Compound; Case; Functional; Remark; Result
N at the coincidence interface of Mo(110) with N-terminated WC-type TaN(0001); one solute atom per 1.05 nm², matched at 15:14 surface cells, rotated by 0.4°, TaN strained by 1.4% and -0.7%; PBEsol; "not checked against measurements; an idealized interface, with no sites tried inside the TaN"; minimum segregation energy over all sites, relative to an interstitial site in bulk Mo (negative if bound) -2.02 eV
B at the Σ11 (332)[1-10] symmetric tilt grain boundary in bcc Mo; substituting for Mo 1.9 Å from the boundary plane, one solute atom per 0.93 nm²; r2SCAN; this method missed its lab check; E_seg relative to an interstitial site in bulk Mo (negative if bound) -1.15 eV
interfacial O in the Mo(110)/N-TiN(111) coincidence interface (N-terminated TiN); one solute atom per 0.98 nm², matched at 14:13 surface cells, rotated by 0.8°, TiN strained by 0.2% and -2.7%; PBEsol; "not checked against measurements; an idealized interface, with no sites tried inside the TiN"; minimum segregation energy over all sites, relative to an interstitial site in bulk Mo (negative if bound) -1.92 eV
B-segregated Mo(110)/Ru(0001) coincidence interface; one solute atom per 1.05 nm², matched at 15:16 surface cells, rotated by 24.7°, Ru strained by 3% and 0.9%; PBEsol; "not checked against measurements; an idealized interface, with no sites tried inside the Ru"; minimum segregation energy over all sites, relative to an interstitial site in bulk Mo (negative if bound) -1.93 eV
interfacial H at coincident Mo(110)/3C-SiC(111) (Si-terminated); one solute atom per 0.84 nm², matched at 6:5 surface cells, rotated by 19.5°, SiC strained by 2.3% and 0.2%; PBEsol; "not checked against measurements; an idealized interface, with no sites tried inside the SiC"; minimum segregation energy over all sites, relative to an interstitial site in bulk Mo (negative if bound) -0.79 eV
C at the Mo(110)/bcc Ta(110) coincidence interface; most stable interstitial site, one solute atom per 0.63 nm², matched at 9:8 surface cells, rotated by 19.5°, Ta strained by 1.1% and 1.1%; r2SCAN; "not checked against measurements; an idealized interface, with no sites tried inside the Ta; an atom of the conductor has entered the other material"; E_seg relative to an interstitial site in bulk Mo (negative if bound) -1.41 eV